Compound, Symmetry, Method, Formation energy [eV/atom]
Ca2AgIn, P4/mmm, HSE06, -0.37
orthorhombic Pd₂Si₂TaTi, Amm2, rVV10, -0.28
Sr2CuGa3, P-6m2, SevenNet-0 (machine-learned potential), -0.39
cubic Cr₄NbTi, F4̄3m, PBEsol, -0.10